DFT results

| crystal | space group | method | calculated direct band gap [eV] |
|---|---|---|---|
| tetragonal Y2VAsO8 | I-4 | DFT-PBEsol | 2.987 |